Calculated properties

Task: estimate the DFT-HSE06 result for substitutional bismuth on the silicon site in Mg2SiTe4 (space group I-42m) (1 in 8).
Answer: calculated max. energy gap near EF 1.302 eV, calculated gap between the highest occupied and lowest unoccupied levels 0.610 eV, total spin magnetic moment of the cell 1 Bohr magnetons and largest atomic spin magnetic moment 0.159 Bohr magnetons

Q: What does DFT-HSE06 give for CoSbP (space group P2_1/c)?
A: The calculated energy band gap is 0.40 eV.

Task: estimate the DFT (LDA) result for a (001) slab of Sc4TiSb5 (about 14 Å thick ({100} on the underlying cubic axes), with Zr for the outermost Sc).
Answer: N(E) within ~0.2 eV of EF 0.722 states/eV per atom

Task: estimate the DFT-r2SCAN result for a neutral titanium-on-tantalum antisite in Ti2Ta3Ge3 (space group P6_3/mcm) (32-atom cell) (remark: doubtful: the cells may differ in a second way, such as a distortion that only some of them made, so their differences needn't come from the stated change).
Answer: greatest distance moved by any host atom 0.225 Å